Computed values

GGA-PBEsol run on InSc2N3 (C2/m), under biaxial strain of +2.4% in the (001) plane finished: calculated Eg (direct) = 1.158 eV
GW (G0W0@PBE) run on antifluorite Li2O, under biaxial strain of +1.2% in the (001) plane finished: calculated Eg (direct) = 7.419 eV